Simulation summary

Crystal; Space group; System; Functional; Volume [Å³ per atom]
2H-YCuO2; P6_3/mmc; at 12 gigapascals; GGA-PBE; 14.3